{"formula": "amorphous InGaZnO4 with 6.9 OH per nm²", "case": "Al atom (in AlCl; bonded to Cl, and to 3 O of the surface) of the adsorbed product of the step O-H* + O-AlMeCl* → (O)2AlCl* + CH4 (earlier: AlMe2Cl monomer binds at O-H and loses Me as CH4), coverage 0.86 per nm²", "xc": "r2SCAN ΔSCF on r2SCAN+rVV10 geometries", "remark": "not checked against measurements; one small patch, and a learned potential made the glass; the surface is metastable, as it has a lower form; the product may have lower forms", "core-level Al 2p3/2 binding-energy shift (relative to Al bonded to 2 C and Cl in gaseous AlMe2Cl) [eV]": -2.05, "initial-state part of the Al 2p3/2 shift (relative to Al bonded to 2 C and Cl in gaseous AlMe2Cl) [eV]": -0.92, "final-state (screening) part of the Al 2p3/2 shift (relative to Al bonded to 2 C and Cl in gaseous AlMe2Cl) [eV]": -1.13}
{"formula": "F/AlN(0001) at θ = 0.75 F per surface Al", "case": "surface Al atom (bonded to F and 3 N; 1.7 Å below the adsorbate-free surface's top heavy atom; one of 2 alike) beside intact adsorbed MoO2Cl2, adsorption density 1.00 nm⁻²", "xc": "PBEsol ΔSCF on r2SCAN+rVV10 geometries", "remark": "its lab check passed, but had no case like this; the slab has an unscreened polarization field; the slab's own field lowers the top's lines by roughly 0.55 eV against the substrate's; a bond of the surface opens", "core-level Al 2p3/2 binding-energy shift (relative to the substrate's own line) [eV]": -0.53}
{"formula": "bare Co(0001)", "case": "Al atom (bonded to 4 Co of the surface) of the adsorbed product of the step AlMe* → Al* + Me* (earlier: AlMe3 monomer dissociates at its bond to Me, then the fragment gives Me to the face), coverage 1.19 per nm²", "xc": "RPBE ΔSCF on r2SCAN+rVV10 geometries", "remark": "not checked against measurements; the product may have lower forms", "core-level Al 2p3/2 binding-energy shift (relative to Al bonded to 3 C in gaseous AlMe3, after adding the adsorbate-free surface's work function) [eV]": -2.25}
{"formula": "hydroxylated wurtzite ZnO(0001), with 5.6 bridging OH per nm²", "case": "Al atom (in C4H10AlO; bonded to O and C, and to 2 O of the surface) of the adsorbed product of the step O-H* + AlMe2(OiPr) → O-AlMe(OiPr)* + CH4, coverage 0.92 per nm²", "xc": "HSE06 ΔSCF on r2SCAN+rVV10 geometries", "remark": "not checked against measurements; the slab has an unscreened polarization field; the product may have lower forms", "core-level Al 2p3/2 binding-energy shift (relative to Al bonded to O and 2 C in gaseous AlMe2(OiPr)) [eV]": -3.41}
{"formula": "fluorinated monoclinic HfO2(-111) with a surface F density of 18.3 × 10¹⁴ cm⁻²", "case": "Al atom (in CH3Al; bonded to C, and to 3 F of the surface) of reacted AlHMe2 (split into CH3Al (on F) and CH4 (with no bond to the surface)), adsorption density 0.76 nm⁻²", "xc": "HSE06 ΔSCF on r2SCAN+rVV10 geometries", "remark": "not checked against measurements; the surface is metastable, as it has a lower form; other products may be lower", "core-level Al 2p3/2 binding-energy shift (relative to Al bonded to H and 2 C in gaseous AlHMe2) [eV]": 2.77}
{"formula": "bare α-Al2O3 (0001) substrate", "case": "surface Al atom (bonded to 4 O, and to Cl of the adsorbate; 0.8 Å above the adsorbate-free surface's top heavy atom) beside reacted WOCl4 (split into Cl2OW (on Al and O) and 2 × Cl (on Al)), adsorption density 0.73 nm⁻²", "xc": "PBEsol ΔSCF on r2SCAN+rVV10 geometries", "remark": "its lab check passed, but had no case like this; other products may be lower", "core-level Al 2p3/2 binding-energy shift (relative to the substrate's own line) [eV]": 0.12}